Formula  Symmetry  Theory  B_0 [GPa]  experiment
wurtzite GaAs  P63mc  PBE  62  GaAs (F-43m): bulk modulus = 76 GPa (polycrystal, 298 K)